DFT results

crystal, system, theory, remark, BE(Hf 4f7/2) relative to E_vac of the surface prior to adsorption (single-line experimental calibration) [eV]
fluorinated (-111) surface of monoclinic HfO2 with 18.3 F atoms per nm², "surface Hf atom (bonded to 3 O and 4 F, and to N of the adsorbate; 2.0 Å below the adsorbate-free surface's top heavy atom) beside intact adsorbed HNMe2, at a coverage of 0.76/nm²", r2SCAN ΔSCF on r2SCAN+rVV10 geometries, "its lab check passed, but had no case like this; the surface is metastable, as it has a lower form; its calibration, in a metal, may not carry over; a bond of the surface opens; less sure for a transition metal in a compound", 24.78